Crystal	Case	Method	Remark	Result
a-InGaZnO (In:Ga:Zn = 3:2:1)	Zn atom (bonded to 4 O; 3.51 Å from the defect) at an O vacancy (charge 0; the missing O was bonded to 2 In and 1 Ga; nearest metals In at 1.7 Å, In at 1.9 Å, Ga at 2.6 Å, Ga at 3.1 Å and Ga at 3.4 Å)	LAK on r2SCAN geometries	such values missed their lab check; a learned potential made the glass	nuclear quadrupole coupling constant C_Q of ⁶⁷Zn 24.7 MHz
amorphous In-Ga-Zn oxide (In:Ga:Zn = 1:1:2)	Zn atom (bonded to 4 O; 2.09 Å from the defect) at an O vacancy (charge 0; the missing O was bonded to 1 Ga and 2 Zn; nearest metals Zn at 1.6 Å, Ga at 1.6 Å, Zn at 2.1 Å, Zn at 3.3 Å and Ga at 3.3 Å)	HSE06 on r2SCAN geometries	such values missed their lab check; a learned potential made the glass; includes a lasting rearrangement of the glass	nuclear quadrupole coupling constant C_Q of ⁶⁷Zn 26.1 MHz
amorphous In-Zn oxide (In:Zn = 1:2)	Zn atom (bonded to 4 O; to 5 O without the defect; 3.36 Å from the defect) at an O vacancy (charge +2; the missing O was bonded to 2 In and 1 Zn; nearest metals In at 2.1 Å, Zn at 2.2 Å, In at 2.3 Å, Zn at 2.6 Å and Zn at 3.2 Å)	HSE06 on r2SCAN geometries	such values missed their lab check; a learned potential made the glass; the sign means little, as η is near 1	nuclear quadrupole coupling constant C_Q of ⁶⁷Zn 16.8 MHz
amorphous In-Zn oxide (In:Zn = 1:3)	Zn atom (bonded to 4 O at 2.01 to 2.06 Å), defect-free, quenched sample 5	r2SCAN with semicore states	such values missed their lab check; a learned potential made the glass	nuclear quadrupole coupling constant C_Q of ⁶⁷Zn 18.1 MHz
amorphous InGaZnO$_4$ with a low mass density of 5.53 g cm⁻³	Zn atom (bonded to 5 O; 2.73 Å from the defect) at two interstitial H from a split H2 (charge 0; as one H on metal and a hydroxyl; the metals nearest to either H are Zn at 1.6 Å, Ga at 2.4 Å, Zn at 2.5 Å, Ga at 2.6 Å and Zn at 2.7 Å)	LAK on r2SCAN geometries	such values missed their lab check; a learned potential made the glass	nuclear quadrupole coupling constant C_Q of ⁶⁷Zn -22.6 MHz
amorphous In-Ga-Zn oxide (In:Ga:Zn = 5:1:6)	Zn atom (bonded to 5 O at 2.03 to 2.08 Å) (the lower in coupling of 2 such), defect-free, quenched sample 5	LAK on r2SCAN geometries	such values missed their lab check; a learned potential made the glass	nuclear quadrupole coupling constant C_Q of ⁶⁷Zn -10.4 MHz
a-InGaZnO (In:Ga:Zn = 2:3:1)	Zn atom (bonded to 4 O; 2.77 Å from the defect) at interstitial H (charge -1; as a hydroxyl; nearest metals Ga at 2.3 Å, Zn at 2.5 Å, Zn at 2.8 Å, Ga at 2.9 Å and In at 2.9 Å)	HSE06 on r2SCAN geometries	such values missed their lab check; a learned potential made the glass; it may ionize in a larger cell; metals trap two of the electrons, and in HSE06 such forms are almost never as stable as charge +1	nuclear quadrupole coupling constant C_Q of ⁶⁷Zn -17.3 MHz
a-In-Zn-O (cation ratio In:Zn = 2:1)	Zn atom (bonded to 4 O at 1.92 to 2.02 Å), quenched, defect-free, sample ID 5	LAK on r2SCAN geometries	such values missed their lab check; a learned potential made the glass	nuclear quadrupole coupling constant C_Q of ⁶⁷Zn 16.8 MHz
amorphous In-Ga-Zn oxide (In:Ga:Zn = 1:3:2)	Zn atom (bonded to 4 O; 2.67 Å from the defect) at an O vacancy with one H 2.1 Å away (charge -1; as H on metal; the missing O was bonded to 1 In, 1 Ga and 1 Zn; the metals nearest to the vacant site are Zn at 1.5 Å, Ga at 1.6 Å, In at 2.4 Å, Ga at 3.1 Å and Zn at 3.3 Å)	HSE06 on r2SCAN geometries	such values missed their lab check; a learned potential made the glass; the structure isn't a minimum in HSE06; metals trap two of the electrons, and in HSE06 such forms are almost never as stable as charge +1	nuclear quadrupole coupling constant C_Q of ⁶⁷Zn -12.4 MHz
a-Ga-Zn-O (cation ratio Ga:Zn = 1:5)	Zn atom (with a share of the trapped electrons; neighbours O at 1.96, 1.99 and 2.07 Å; nearest metal Zn at 2.43 Å; 3.03 Å from the defect) at interstitial H (charge -1; as a hydroxyl; nearest metals Zn at 2.2 Å, Zn at 2.4 Å, Zn at 2.4 Å, Zn at 2.4 Å and Zn at 2.8 Å)	r2SCAN meta-GGA	such values missed their lab check; a learned potential made the glass; it may ionize in a larger cell; metals trap two of the electrons, and in HSE06 such forms are almost never as stable as charge +1; includes a lasting rearrangement of the glass	nuclear quadrupole coupling constant C_Q of ⁶⁷Zn -9.1 MHz; asymmetry parameter η of the electric field gradient tensor 0.86
amorphous In-Ga-Zn oxide (In:Ga:Zn = 1:3:6)	Zn atom (bonded to 4 O; 2.83 Å from the defect) at interstitial H (charge -1; as a hydroxyl; nearest metals Zn at 2.2 Å, Zn at 2.4 Å, Ga at 2.4 Å, Zn at 2.7 Å and Zn at 2.8 Å)	HSE06 on r2SCAN geometries	such values missed their lab check; a learned potential made the glass; metals trap two of the electrons, and in HSE06 such forms are almost never as stable as charge +1; includes a lasting rearrangement of the glass	nuclear quadrupole coupling constant C_Q of ⁶⁷Zn 34.2 MHz
a-Ga-Zn-O (cation ratio Ga:Zn = 1:2)	Zn atom (bonded to 3 O; 3.52 Å from the defect) at interstitial H (charge -1; as a hydroxyl; nearest metals Zn at 2.3 Å, Zn at 2.4 Å, Zn at 2.4 Å, Zn at 2.7 Å and Ga at 2.9 Å)	r2SCAN meta-GGA	such values missed their lab check; a learned potential made the glass; it may ionize in a larger cell; metals trap two of the electrons, and in HSE06 such forms are almost never as stable as charge +1; includes a lasting rearrangement of the glass	nuclear quadrupole coupling constant C_Q of ⁶⁷Zn 52.9 MHz; asymmetry parameter η of the electric field gradient tensor 0.38
a-InGaZnO (In:Ga:Zn = 4:1:1)	Zn atom (bonded to 3 O; to 4 O without the defect; 1.69 Å from the defect) at an O vacancy (charge 0; the missing O was bonded to 2 In, 1 Ga and 1 Zn; nearest metals Zn at 1.7 Å, Ga at 1.7 Å, In at 2.4 Å, In at 2.4 Å and Ga at 3.3 Å)	HSE06 on r2SCAN geometries	such values missed their lab check; a learned potential made the glass; the sign means little, as η is near 1	nuclear quadrupole coupling constant C_Q of ⁶⁷Zn 21.8 MHz
a-Ga-Zn-O (cation ratio Ga:Zn = 2:1)	Zn atom (bonded to 4 O; 3.97 Å from the defect) at interstitial H (charge -1; as a hydroxyl; nearest metals Ga at 2.5 Å, Zn at 2.5 Å, Zn at 2.5 Å, Ga at 3.0 Å and Ga at 3.0 Å)	LAK on r2SCAN geometries	such values missed their lab check; a learned potential made the glass; metals trap two of the electrons; includes a lasting rearrangement of the glass	nuclear quadrupole coupling constant C_Q of ⁶⁷Zn -21.4 MHz
a-InGaZnO (In:Ga:Zn = 1:1:4)	Zn atom (bonded to 4 O at 1.90 to 2.09 Å), quenched, defect-free, sample ID 6	r2SCAN with semicore states	such values missed their lab check; a learned potential made the glass	nuclear quadrupole coupling constant C_Q of ⁶⁷Zn 42.8 MHz
a-In-Zn-O (cation ratio In:Zn = 5:1)	Zn atom (bonded to 5 O; 3.16 Å from the defect) at an O vacancy holding one H (charge +1; as H on metal; the missing O was bonded to 2 In and 1 Zn; nearest metals Zn at 1.9 Å, In at 2.2 Å, In at 2.5 Å, Zn at 3.2 Å and In at 3.2 Å)	HSE06 on r2SCAN geometries	such values missed their lab check; a learned potential made the glass	nuclear quadrupole coupling constant C_Q of ⁶⁷Zn -12.8 MHz
a-In-Zn-O (cation ratio In:Zn = 1:5)	Zn atom (bonded to 4 O; 2.57 Å from the defect) at interstitial H (charge -1; as a hydroxyl; nearest metals Zn at 2.4 Å, Zn at 2.4 Å, Zn at 2.5 Å, Zn at 2.6 Å and Zn at 2.6 Å)	HSE06 on r2SCAN geometries	such values missed their lab check; a learned potential made the glass; it may ionize in a larger cell; metals trap two of the electrons, and in HSE06 such forms are almost never as stable as charge +1; includes a lasting rearrangement of the glass	nuclear quadrupole coupling constant C_Q of ⁶⁷Zn 21.0 MHz
a-InGaZnO (In:Ga:Zn = 3:1:1)	Zn atom (bonded to 4 O at 1.94 to 2.02 Å), quenched, defect-free, sample ID 5	LAK on r2SCAN geometries	such values missed their lab check; a learned potential made the glass	nuclear quadrupole coupling constant C_Q of ⁶⁷Zn 24.6 MHz
a-InGaZnO (In:Ga:Zn = 3:1:2)	Zn atom (bonded to 5 O; 3.78 Å from the defect) (the lower in coupling of 2 such) at an O vacancy with one H 2.8 Å away (charge -1; as H on metal; the missing O was bonded to 2 In, 1 Ga and 1 Zn; the metals nearest to the vacant site are In at 1.5 Å, In at 2.1 Å, Zn at 2.2 Å, Ga at 2.2 Å and Ga at 3.4 Å)	r2SCAN meta-GGA	such values missed their lab check; a learned potential made the glass; metals trap two of the electrons, and in HSE06 such forms are almost never as stable as charge +1	nuclear quadrupole coupling constant C_Q of ⁶⁷Zn -24.9 MHz; asymmetry parameter η of the electric field gradient tensor 0.40
a-InGaZnO (In:Ga:Zn = 1:2:1)	Zn atom (neighbours O at 1.90, 2.00, 2.01 and 2.08 Å; nearest metal Ga at 2.79 Å; 2.09 Å from the defect) at an O vacancy (charge +2; the missing O was bonded to 1 In and 2 Zn; nearest metals Zn at 2.0 Å, In at 2.0 Å, Zn at 2.1 Å, Ga at 3.5 Å and In at 3.7 Å)	r2SCAN meta-GGA	such values missed their lab check; a learned potential made the glass; includes a lasting rearrangement of the glass	nuclear quadrupole coupling constant C_Q of ⁶⁷Zn 22.0 MHz; asymmetry parameter η of the electric field gradient tensor 0.77
amorphous In-Ga-Zn oxide (In:Ga:Zn = 1:4:1)	Zn atom (bonded to 4 O at 1.88 to 2.09 Å), defect-free, quenched sample 4	LAK on r2SCAN geometries	such values missed their lab check; a learned potential made the glass	nuclear quadrupole coupling constant C_Q of ⁶⁷Zn -25.0 MHz
a-InGaZnO (In:Ga:Zn = 2:1:2)	Zn atom (bonded to 4 O; 3.50 Å from the defect) at an O vacancy holding one H (charge -1; as H on metal; the missing O was bonded to 1 In, 1 Ga and 1 Zn; nearest metals Ga at 1.5 Å, Zn at 1.9 Å, In at 2.0 Å, Zn at 3.4 Å and Zn at 3.7 Å)	LAK on r2SCAN geometries	such values missed their lab check; a learned potential made the glass; it may ionize in a larger cell; metals trap two of the electrons, and in HSE06 such forms are almost never as stable as charge +1	nuclear quadrupole coupling constant C_Q of ⁶⁷Zn -16.4 MHz
amorphous In-Zn oxide (In:Zn = 1:1)	Zn atom (bonded to 4 O; 3.46 Å from the defect) at an O vacancy (charge 0; the missing O was bonded to 1 In and 2 Zn; nearest metals Zn at 1.7 Å, In at 1.8 Å, Zn at 2.3 Å, Zn at 3.4 Å and Zn at 3.5 Å)	r2SCAN meta-GGA	such values missed their lab check; a learned potential made the glass; the structure isn't a minimum in HSE06	nuclear quadrupole coupling constant C_Q of ⁶⁷Zn 33.4 MHz; asymmetry parameter η of the electric field gradient tensor 0.60
a-Ga-Zn-O (cation ratio Ga:Zn = 1:1)	Zn atom (bonded to 4 O; 3.87 Å from the defect) at an O vacancy holding one H (charge -1; as H on metal; the missing O was bonded to 2 Ga and 1 Zn; nearest metals Ga at 1.9 Å, Zn at 2.1 Å, Ga at 2.6 Å, Zn at 3.0 Å and Zn at 3.1 Å)	r2SCAN meta-GGA	such values missed their lab check; a learned potential made the glass; metals trap two of the electrons	nuclear quadrupole coupling constant C_Q of ⁶⁷Zn 32.8 MHz; asymmetry parameter η of the electric field gradient tensor 0.08
a-InGaZnO (In:Ga:Zn = 2:1:1)	Zn atom (bonded to 4 O at 1.92 to 2.10 Å), quenched, defect-free, sample ID 8	LAK on r2SCAN geometries	such values missed their lab check; a learned potential made the glass	nuclear quadrupole coupling constant C_Q of ⁶⁷Zn 27.4 MHz
a-InGaZnO (In:Ga:Zn = 2:1:3)	Zn atom (bonded to 4 O; 2.18 Å from the defect) at an O vacancy (charge +2; the missing O was bonded to 1 In, 1 Ga and 2 Zn; nearest metals Zn at 2.2 Å, Ga at 2.3 Å, Zn at 2.4 Å, In at 2.6 Å and Zn at 3.4 Å)	LAK on r2SCAN geometries	such values missed their lab check; a learned potential made the glass	nuclear quadrupole coupling constant C_Q of ⁶⁷Zn 22.0 MHz